Relaxed structures from a DFT study of the reaction Zn(C2H5)2(g) → ZnC2H5* + C2H5* (dissociative adsorption; ZnC2H5 goes to the As atom and C2H5 to the Ga atom) at a threefold atom at the trench's edge and the dimer atom that it bears (bare Ga and bare As) on clean GaAs(001)-β2(2×4)

They can include metastable forms and reference structures, such as a clean host or a free molecule. Learned potentials proposed many of the starting structures, and made any amorphous part.

A slab (As56C4Ga44H34Zn), relaxed in r2SCAN+rVV10 with the first 56 atoms held:
139
Lattice="15.9741 0 0 0 15.9741 0 0 0 27.5" pbc="T T F"
H 0.833 0 6
H 3.16 0 6
H 7.154 0 6
H 8.82 0 6
H 11.147 0 6
H 15.141 0 6
H 3.16 3.994 6
H 4.827 3.994 6
H 7.154 3.994 6
H 11.147 3.994 6
H 12.814 3.994 6
H 15.141 3.994 6
H 0.833 7.987 6
H 3.16 7.987 6
H 7.154 7.987 6
H 8.82 7.987 6
H 11.147 7.987 6
H 15.141 7.987 6
H 3.16 11.981 6
H 4.827 11.981 6
H 7.154 11.981 6
H 11.147 11.981 6
H 12.814 11.981 6
H 15.141 11.981 6
As 1.997 0 6.994
As 5.99 0 6.994
As 9.984 0 6.994
As 13.977 0 6.994
As 1.997 3.994 6.994
As 5.99 3.994 6.994
As 9.984 3.994 6.994
As 13.977 3.994 6.994
As 1.997 7.987 6.994
As 5.99 7.987 6.994
As 9.984 7.987 6.994
As 13.977 7.987 6.994
As 1.997 11.981 6.994
As 5.99 11.981 6.994
As 9.984 11.981 6.994
As 13.977 11.981 6.994
Ga 1.997 1.997 8.406
Ga 5.99 1.997 8.406
Ga 9.984 1.997 8.406
Ga 13.977 1.997 8.406
Ga 1.997 5.99 8.406
Ga 5.99 5.99 8.406
Ga 9.984 5.99 8.406
Ga 13.977 5.99 8.406
Ga 1.997 9.984 8.406
Ga 5.99 9.984 8.406
Ga 9.984 9.984 8.406
Ga 13.977 9.984 8.406
Ga 1.997 13.977 8.406
Ga 5.99 13.977 8.406
Ga 9.984 13.977 8.406
Ga 13.977 13.977 8.406
As 4.015 2.005 9.809
As 11.97 1.954 9.763
As 0.048 2.071 9.758
As 8.004 2.076 9.805
As 8.002 5.913 9.805
As 4.015 5.976 9.811
As 4.014 9.992 9.808
As 11.972 9.952 9.761
As 0.046 10.061 9.76
As 8.005 10.069 9.805
As 8.007 13.911 9.813
As 4.015 13.965 9.811
As 12.048 6 9.905
As 15.956 5.962 9.898
As 15.957 13.931 9.894
As 12.044 13.973 9.901
Ga 8.067 0.012 11.099
Ga 8.052 7.991 11.074
Ga 12.297 0.056 11.239
Ga 15.803 0.092 11.153
Ga 4.077 7.985 11.157
Ga 12.33 8.068 11.238
Ga 15.787 8.098 11.175
Ga 4.087 15.972 11.159
Ga 0.014 3.929 11.333
Ga 12.134 3.895 11.259
Ga 4.112 3.989 11.289
Ga 8.035 3.995 11.341
Ga 12.195 11.876 11.276
Ga 4.103 11.977 11.287
Ga 8.051 11.987 11.348
Ga 15.921 11.905 11.352
As 1.956 0.005 12.45
As 10.148 8.009 12.423
As 6.09 0 12.478
As 10.144 0.029 12.458
As 1.953 7.998 12.451
As 6.085 7.983 12.469
As 14.05 3.224 12.705
As 14.08 0.702 12.796
As 2.109 3.985 12.769
As 10.048 3.992 12.753
As 14.075 8.73 12.827
As 14.034 11.267 12.814
As 2.092 11.973 12.762
As 6.062 11.975 12.845
As 10.082 11.979 12.778
As 6.063 3.98 12.852
Ga 2.68 1.84 13.827
Ga 2.643 6.144 13.823
Ga 9.484 6.144 13.788
Ga 2.68 9.836 13.825
Ga 9.46 9.845 13.823
Ga 2.672 14.12 13.806
Ga 9.472 14.128 13.812
Ga 9.643 1.868 13.982
H 15.408 5.726 13.966
Ga 6.092 1.781 14.129
Ga 6.073 6.182 14.1
Ga 6.076 9.776 14.107
Ga 6.077 14.172 14.107
H 11.739 1.994 14.337
Zn 13.095 3.894 15.092
C 15.357 5.795 15.059
H 13.288 6.4 15.145
H 15.766 6.774 15.34
C 11.775 2.406 15.364
H 0.054 5.028 15.459
As 4.122 1.247 15.618
As 8.008 1.241 15.645
H 10.864 2.965 15.624
C 13.924 5.605 15.558
As 4.123 6.724 15.604
As 8.035 6.716 15.598
As 4.13 9.232 15.616
As 8.022 9.227 15.62
As 4.12 14.711 15.603
As 8.023 14.705 15.619
H 12.975 0.76 16.099
C 12.081 1.317 16.384
H 11.263 0.596 16.497
H 13.886 5.73 16.645
H 12.261 1.75 17.37

A slab (As56C4Ga44H34Zn), relaxed in r2SCAN+rVV10 with the first 56 atoms held:
139
Lattice="15.9741 0 0 0 15.9741 0 0 0 27.5" pbc="T T F"
H 0.833 0 6
H 3.16 0 6
H 7.154 0 6
H 8.82 0 6
H 11.147 0 6
H 15.141 0 6
H 3.16 3.994 6
H 4.827 3.994 6
H 7.154 3.994 6
H 11.147 3.994 6
H 12.814 3.994 6
H 15.141 3.994 6
H 0.833 7.987 6
H 3.16 7.987 6
H 7.154 7.987 6
H 8.82 7.987 6
H 11.147 7.987 6
H 15.141 7.987 6
H 3.16 11.981 6
H 4.827 11.981 6
H 7.154 11.981 6
H 11.147 11.981 6
H 12.814 11.981 6
H 15.141 11.981 6
As 1.997 0 6.994
As 5.99 0 6.994
As 9.984 0 6.994
As 13.977 0 6.994
As 1.997 3.994 6.994
As 5.99 3.994 6.994
As 9.984 3.994 6.994
As 13.977 3.994 6.994
As 1.997 7.987 6.994
As 5.99 7.987 6.994
As 9.984 7.987 6.994
As 13.977 7.987 6.994
As 1.997 11.981 6.994
As 5.99 11.981 6.994
As 9.984 11.981 6.994
As 13.977 11.981 6.994
Ga 1.997 1.997 8.406
Ga 5.99 1.997 8.406
Ga 9.984 1.997 8.406
Ga 13.977 1.997 8.406
Ga 1.997 5.99 8.406
Ga 5.99 5.99 8.406
Ga 9.984 5.99 8.406
Ga 13.977 5.99 8.406
Ga 1.997 9.984 8.406
Ga 5.99 9.984 8.406
Ga 9.984 9.984 8.406
Ga 13.977 9.984 8.406
Ga 1.997 13.977 8.406
Ga 5.99 13.977 8.406
Ga 9.984 13.977 8.406
Ga 13.977 13.977 8.406
As 4.014 2.005 9.809
As 11.97 1.956 9.765
As 0.048 2.077 9.759
As 8.004 2.072 9.806
As 8.002 5.907 9.806
As 4.015 5.976 9.812
As 4.014 9.991 9.807
As 11.972 9.951 9.763
As 0.048 10.069 9.757
As 8.005 10.063 9.805
As 8.005 13.902 9.811
As 4.015 13.963 9.809
As 12.051 6.001 9.915
As 15.955 5.967 9.899
As 15.96 13.939 9.887
As 12.041 13.977 9.898
Ga 8.059 0.003 11.091
Ga 8.059 7.984 11.074
Ga 12.302 0.058 11.238
Ga 15.799 0.095 11.15
Ga 4.081 7.985 11.156
Ga 15.782 8.108 11.172
Ga 4.083 15.97 11.156
Ga 0.001 3.935 11.336
Ga 12.153 3.89 11.267
Ga 4.11 3.988 11.29
Ga 8.039 3.988 11.347
Ga 12.337 8.075 11.251
Ga 12.195 11.883 11.268
Ga 15.926 11.919 11.342
Ga 4.104 11.974 11.286
Ga 8.052 11.979 11.349
As 1.952 0.006 12.445
As 10.137 0.006 12.447
As 1.952 8 12.449
As 10.148 7.993 12.425
As 6.089 7.98 12.468
As 6.084 15.967 12.475
As 14.056 3.216 12.733
As 14.082 0.694 12.799
As 2.102 3.989 12.773
As 10.052 3.973 12.77
As 14.086 8.774 12.829
As 14.04 11.303 12.799
As 2.092 11.973 12.757
As 6.062 11.969 12.843
As 10.083 11.964 12.778
As 6.061 3.976 12.854
H 12.826 6.249 13.703
Ga 2.672 1.839 13.826
Ga 2.671 6.147 13.806
Ga 9.498 6.132 13.809
Ga 2.683 9.838 13.822
Ga 9.466 9.828 13.828
Ga 2.666 14.12 13.802
Ga 9.465 14.11 13.809
Ga 9.586 1.834 13.953
Ga 6.075 1.773 14.127
Ga 6.076 6.18 14.099
Ga 6.083 9.771 14.107
Ga 6.068 14.164 14.102
H 11.673 1.904 14.437
C 13.079 5.982 14.741
H 14.165 6.122 14.806
Zn 12.697 4.074 14.889
C 11.763 2.414 15.421
H 12.579 7.98 15.488
As 4.111 1.241 15.618
As 7.988 1.221 15.643
As 4.125 6.727 15.6
As 8.022 6.705 15.602
As 4.134 9.234 15.612
As 8.024 9.216 15.627
As 4.112 14.706 15.601
As 8.012 14.687 15.614
H 11.281 6.806 15.698
C 12.372 6.927 15.712
H 10.781 2.768 15.769
H 13.321 1.058 16.079
C 12.36 1.439 16.428
H 11.711 0.577 16.614
H 12.677 6.745 16.745
H 12.524 1.93 17.389

A slab (As56C4Ga44H34Zn), relaxed in r2SCAN+rVV10 with the first 56 atoms held:
139
Lattice="15.9741 0 0 0 15.9741 0 0 0 27.5" pbc="T T F"
H 0.833 0 6
H 3.16 0 6
H 7.154 0 6
H 8.82 0 6
H 11.147 0 6
H 15.141 0 6
H 3.16 3.994 6
H 4.827 3.994 6
H 7.154 3.994 6
H 11.147 3.994 6
H 12.814 3.994 6
H 15.141 3.994 6
H 0.833 7.987 6
H 3.16 7.987 6
H 7.154 7.987 6
H 8.82 7.987 6
H 11.147 7.987 6
H 15.141 7.987 6
H 3.16 11.981 6
H 4.827 11.981 6
H 7.154 11.981 6
H 11.147 11.981 6
H 12.814 11.981 6
H 15.141 11.981 6
As 1.997 0 6.994
As 5.99 0 6.994
As 9.984 0 6.994
As 13.977 0 6.994
As 1.997 3.994 6.994
As 5.99 3.994 6.994
As 9.984 3.994 6.994
As 13.977 3.994 6.994
As 1.997 7.987 6.994
As 5.99 7.987 6.994
As 9.984 7.987 6.994
As 13.977 7.987 6.994
As 1.997 11.981 6.994
As 5.99 11.981 6.994
As 9.984 11.981 6.994
As 13.977 11.981 6.994
Ga 1.997 1.997 8.406
Ga 5.99 1.997 8.406
Ga 9.984 1.997 8.406
Ga 13.977 1.997 8.406
Ga 1.997 5.99 8.406
Ga 5.99 5.99 8.406
Ga 9.984 5.99 8.406
Ga 13.977 5.99 8.406
Ga 1.997 9.984 8.406
Ga 5.99 9.984 8.406
Ga 9.984 9.984 8.406
Ga 13.977 9.984 8.406
Ga 1.997 13.977 8.406
Ga 5.99 13.977 8.406
Ga 9.984 13.977 8.406
Ga 13.977 13.977 8.406
As 4.014 2.004 9.807
As 11.975 1.968 9.76
As 0.046 2.068 9.759
As 8.004 2.082 9.804
As 8.012 5.941 9.825
As 4.013 5.974 9.81
As 4.012 9.99 9.81
As 11.965 9.992 9.758
As 0.047 10.074 9.76
As 8.007 10.06 9.812
As 8.005 13.882 9.812
As 4.013 13.963 9.808
As 15.958 5.906 9.889
As 12.043 5.963 9.892
As 15.953 13.938 9.899
As 12.048 13.982 9.905
Ga 8.094 8.014 11.135
Ga 15.961 8.048 11.085
Ga 8.057 15.97 11.062
Ga 12.32 0.079 11.23
Ga 15.787 0.102 11.172
Ga 4.11 7.98 11.154
Ga 12.145 8.047 11.166
Ga 4.083 15.97 11.154
Ga 12.178 3.875 11.294
Ga 4.116 3.985 11.287
Ga 8.054 4.004 11.344
Ga 12.093 11.905 11.323
Ga 4.117 11.978 11.289
Ga 15.934 3.891 11.373
Ga 15.94 11.918 11.362
Ga 8.068 11.963 11.371
As 10.146 0.016 12.415
As 1.955 0.006 12.45
As 1.994 7.992 12.483
As 6.094 7.983 12.482
As 10.134 8.081 12.548
As 14.092 8.799 12.523
As 6.091 15.966 12.462
As 14.073 0.729 12.82
As 14.035 3.268 12.822
As 2.104 3.975 12.766
As 6.069 3.99 12.848
As 10.076 3.99 12.782
As 14.021 11.293 12.817
As 10.045 11.914 12.82
As 2.098 11.977 12.764
As 6.064 11.96 12.845
Ga 2.691 1.837 13.828
Ga 9.462 1.848 13.816
Ga 2.687 6.11 13.823
Ga 9.48 6.143 13.828
Ga 2.686 9.857 13.85
Ga 2.679 14.128 13.808
Ga 9.505 14.098 13.758
Ga 6.087 1.784 14.099
Ga 6.084 6.187 14.118
Ga 6.108 9.768 14.127
Ga 6.09 14.159 14.086
Zn 13.216 7.542 14.292
Ga 9.963 9.841 14.315
H 12.47 5.249 14.852
H 12.46 9.58 14.987
C 12.523 6.162 15.457
C 11.576 9.997 15.496
As 4.145 1.24 15.614
As 8.028 1.222 15.612
As 4.118 6.725 15.614
As 8.013 6.735 15.626
As 4.122 9.237 15.621
As 7.973 9.241 15.636
H 11.801 11.066 15.573
As 4.142 14.706 15.595
As 8.054 14.688 15.569
H 11.493 6.437 15.72
H 14.367 5.615 16.479
C 13.347 5.92 16.721
H 11.123 8.327 16.833
C 11.385 9.386 16.88
H 12.909 5.126 17.331
H 13.408 6.813 17.345
H 10.575 9.883 17.416
H 12.288 9.477 17.491
